Relaxed structures from a DFT study of Cu at the coincidence interface of Mo(110) with Si-terminated 3C-SiC(111)

They can include metastable forms and reference structures, such as a clean host or a free molecule. Learned potentials proposed many of the starting structures, and made any amorphous part.

A slab (C40CuMo69Si40, net moment 9.8 μB), relaxed in r2SCAN with the first 32 atoms held:
150
Lattice="-2.7286 7.7175 0 -10.9142 0 0 0 0 34.14" pbc="T T F"
Si -5.492 0.038 13.994
Si -0.035 0.038 13.994
Si -10.912 3.148 14.042
Si -5.455 3.148 14.042
Si -8.202 4.701 14.045
Si -2.745 4.701 14.045
Si -10.917 6.227 13.978
Si -5.46 6.227 13.978
Si -8.182 1.572 14.055
Si -2.725 1.572 14.055
C -7.278 0.025 14.513
C -1.821 0.025 14.513
C -10.006 4.699 14.537
C -4.549 4.699 14.537
C -12.711 6.24 14.628
C -7.254 6.24 14.628
C -7.26 3.145 14.731
C -1.803 3.145 14.731
C -10.028 1.592 14.758
C -4.571 1.592 14.758
Mo -12.339 5.031 16.548
Mo -6.882 5.031 16.548
Mo -11.343 2.441 16.65
Mo -8.581 2.448 16.601
Mo -5.886 2.441 16.65
Mo -3.124 2.448 16.601
Mo -13.046 7.61 16.584
Mo -10.358 7.602 16.65
Mo -7.589 7.61 16.584
Mo -4.901 7.602 16.65
Mo -9.587 5.02 16.657
Mo -4.13 5.02 16.657
Si -5.509 0.048 6.498
Si -0.052 0.048 6.498
Si -8.241 1.59 6.499
Si -2.784 1.59 6.499
Si -10.969 3.135 6.498
Si -5.512 3.135 6.498
Si -8.239 4.677 6.498
Si -2.781 4.677 6.498
Si -10.966 6.221 6.497
Si -5.509 6.221 6.497
C -7.32 0.047 7.096
C -1.863 0.047 7.096
C -10.052 1.593 7.099
C -4.595 1.593 7.099
C -7.324 3.133 7.097
C -1.867 3.133 7.097
C -10.049 4.678 7.096
C -4.592 4.678 7.096
C -12.776 6.221 7.095
C -7.319 6.221 7.094
Si -7.312 0.047 8.997
Si -1.855 0.047 8.997
Si -10.045 1.594 9.001
Si -4.588 1.594 9.001
Si -7.317 3.133 8.999
Si -1.86 3.133 8.999
Si -10.041 4.678 8.998
Si -4.584 4.678 8.998
Si -12.767 6.221 8.997
Si -7.31 6.221 8.997
C -9.122 0.053 9.605
C -3.665 0.053 9.605
C -6.402 1.59 9.618
C -0.944 1.59 9.618
C -9.128 3.137 9.62
C -3.671 3.137 9.62
C -11.853 4.672 9.606
C -6.396 4.672 9.606
C -9.118 6.221 9.61
C -3.661 6.221 9.61
Si -3.655 0.05 11.498
Si -9.112 0.05 11.498
Si -6.395 1.593 11.516
Si -0.938 1.593 11.516
Si -9.121 3.14 11.52
Si -3.664 3.14 11.52
Si -11.844 4.675 11.501
Si -6.387 4.675 11.501
Si -9.115 6.217 11.507
Si -3.658 6.217 11.507
C -10.914 0.053 12.11
C -5.456 0.052 12.11
C -8.213 1.604 12.143
C -2.756 1.604 12.143
C -10.937 3.124 12.138
C -5.48 3.124 12.138
C -8.185 4.675 12.131
C -2.728 4.674 12.131
C -10.934 6.219 12.081
C -5.477 6.219 12.081
Mo -9.497 1.159 18.835
Mo -6.762 1.177 18.794
Mo -4.042 1.16 18.835
Mo -1.302 1.176 18.795
Mo -10.44 3.723 18.786
Mo -7.705 3.746 18.823
Mo -4.987 3.724 18.781
Mo -2.247 3.743 18.821
Mo -11.348 6.296 18.821
Mo -8.592 6.312 18.84
Mo -5.894 6.3 18.823
Mo -3.132 6.31 18.838
Mo -11.336 2.448 21.038
Mo -8.602 2.448 21.037
Mo -5.872 2.452 21.044
Mo -3.149 2.452 21.019
Mo -12.229 5.014 21.043
Mo -6.775 5.016 21.031
Mo -4.05 5.035 21.043
Mo -13.143 7.596 21.032
Mo -7.702 7.601 21.038
Mo -9.516 5.034 21.055
Mo -10.421 7.588 21.066
Mo -4.967 7.589 21.058
Mo -6.792 1.139 23.282
Mo -9.523 1.165 23.273
Mo -4.062 1.151 23.274
Mo -1.324 1.167 23.251
Mo -10.416 3.741 23.285
Mo -7.699 3.734 23.267
Mo -4.962 3.734 23.258
Mo -2.226 3.746 23.271
Mo -11.335 6.321 23.287
Mo -8.594 6.301 23.274
Mo -5.886 6.317 23.257
Mo -3.137 6.301 23.261
Mo -5.862 2.492 25.44
Mo -8.559 2.437 25.518
Mo -3.132 2.432 25.52
Mo -11.327 2.46 25.493
Mo -9.527 5.019 25.499
Mo -6.819 5.05 25.498
Mo -4.059 5.03 25.485
Mo -10.425 7.544 25.475
Mo -13.134 7.6 25.526
Mo -4.958 7.582 25.483
Mo -12.258 5.028 25.553
Mo -7.733 7.621 25.563
Cu -6.771 1.344 27.489
Mo -7.694 3.841 27.533
Mo -3.961 1.149 27.569
Mo -9.624 1.264 27.606
Mo -10.398 3.612 27.571
Mo -5.041 3.724 27.576
Mo -2.287 3.694 27.576
Mo -5.762 6.271 27.63
Mo -3.257 6.316 27.628
Mo -1.305 1.132 27.651

A slab (C40CuMo70Si40, net moment 8.8 μB), relaxed in r2SCAN with the first 32 atoms held:
151
Lattice="-2.7286 7.7175 0 -10.9142 0 0 0 0 34.14" pbc="T T F"
Si -5.492 0.038 13.994
Si -0.035 0.038 13.994
Si -10.912 3.148 14.042
Si -5.455 3.148 14.042
Si -8.202 4.701 14.045
Si -2.745 4.701 14.045
Si -10.917 6.227 13.978
Si -5.46 6.227 13.978
Si -8.182 1.572 14.055
Si -2.725 1.572 14.055
C -7.278 0.025 14.513
C -1.821 0.025 14.513
C -10.006 4.699 14.537
C -4.549 4.699 14.537
C -12.711 6.24 14.628
C -7.254 6.24 14.628
C -7.26 3.145 14.731
C -1.803 3.145 14.731
C -10.028 1.592 14.758
C -4.571 1.592 14.758
Mo -12.339 5.031 16.548
Mo -6.882 5.031 16.548
Mo -11.343 2.441 16.65
Mo -8.581 2.448 16.601
Mo -5.886 2.441 16.65
Mo -3.124 2.448 16.601
Mo -13.046 7.61 16.584
Mo -10.358 7.602 16.65
Mo -7.589 7.61 16.584
Mo -4.901 7.602 16.65
Mo -9.587 5.02 16.657
Mo -4.13 5.02 16.657
Cu -3.689 0.051 4.777
Si -0.062 0.047 6.519
Si -5.439 0.051 6.473
Si -2.818 1.531 6.47
Si -8.235 1.592 6.491
Si -10.97 3.128 6.486
Si -5.512 3.133 6.514
Si -8.234 4.686 6.522
Si -2.787 4.679 6.476
Si -10.959 6.219 6.486
Si -5.543 6.282 6.471
C -7.289 0.047 7.048
C -1.884 3.109 7.044
C -10.047 1.591 7.094
C -7.325 3.133 7.1
C -10.053 4.673 7.091
C -4.607 4.707 7.05
C -12.772 6.217 7.085
C -1.848 0.048 7.153
C -4.603 1.612 7.154
C -7.327 6.211 7.154
Si -7.3 0.046 8.977
Si -1.85 0.048 9.023
Si -10.043 1.595 8.997
Si -4.591 1.599 9.024
Si -7.316 3.133 9.003
Si -1.867 3.124 8.973
Si -10.043 4.676 8.995
Si -4.588 4.689 8.979
Si -12.766 6.218 8.989
Si -7.312 6.219 9.024
C -9.115 0.052 9.589
C -3.666 0.056 9.625
C -6.406 1.588 9.625
C -0.942 1.596 9.621
C -9.128 3.137 9.619
C -3.671 3.147 9.613
C -11.857 4.664 9.591
C -6.391 4.669 9.612
C -9.124 6.22 9.615
C -3.657 6.218 9.615
Si -9.109 0.049 11.49
Si -3.655 0.051 11.507
Si -6.398 1.591 11.519
Si -0.937 1.598 11.516
Si -9.121 3.14 11.52
Si -3.662 3.145 11.517
Si -11.846 4.671 11.494
Si -6.383 4.672 11.504
Si -9.119 6.217 11.508
Si -3.656 6.214 11.508
C -10.912 0.053 12.107
C -5.458 0.051 12.114
C -8.215 1.604 12.143
C -2.756 1.608 12.144
C -10.936 3.126 12.139
C -5.478 3.121 12.139
C -8.184 4.675 12.13
C -2.726 4.674 12.133
C -10.937 6.217 12.079
C -5.475 6.218 12.085
Mo -9.496 1.16 18.832
Mo -6.761 1.179 18.795
Mo -4.041 1.159 18.834
Mo -1.302 1.177 18.792
Mo -10.442 3.725 18.786
Mo -7.706 3.746 18.82
Mo -4.986 3.727 18.782
Mo -2.249 3.745 18.821
Mo -11.346 6.299 18.824
Mo -8.592 6.313 18.837
Mo -5.893 6.299 18.827
Mo -3.131 6.313 18.839
Mo -11.334 2.451 21.037
Mo -8.604 2.45 21.035
Mo -5.872 2.451 21.037
Mo -3.147 2.45 21.014
Mo -12.229 5.015 21.045
Mo -6.782 5.022 21.029
Mo -13.149 7.593 21.026
Mo -7.702 7.6 21.042
Mo -9.512 5.035 21.052
Mo -4.053 5.028 21.051
Mo -10.423 7.585 21.06
Mo -4.968 7.592 21.059
Mo -1.327 1.166 23.25
Mo -6.785 1.149 23.275
Mo -9.514 1.165 23.275
Mo -4.065 1.155 23.276
Mo -7.693 3.736 23.273
Mo -4.963 3.732 23.254
Mo -2.228 3.745 23.274
Mo -10.419 3.751 23.279
Mo -11.331 6.318 23.285
Mo -8.603 6.298 23.287
Mo -5.882 6.312 23.254
Mo -3.138 6.306 23.256
Mo -8.602 2.449 25.471
Mo -5.891 2.444 25.494
Mo -3.145 2.449 25.511
Mo -11.315 2.457 25.494
Mo -12.245 5.034 25.541
Mo -9.523 5.027 25.523
Mo -6.796 5.028 25.504
Mo -4.064 5.026 25.478
Mo -13.139 7.589 25.504
Mo -10.412 7.59 25.523
Mo -7.691 7.583 25.54
Mo -4.957 7.591 25.479
Mo -1.292 1.12 27.63
Mo -9.6 1.226 27.611
Mo -4 1.184 27.568
Mo -6.816 1.296 27.57
Mo -10.391 3.603 27.568
Mo -7.603 3.672 27.612
Mo -2.292 3.716 27.568
Mo -5.001 3.778 27.629
Mo -5.764 6.287 27.633
Mo -3.257 6.33 27.633
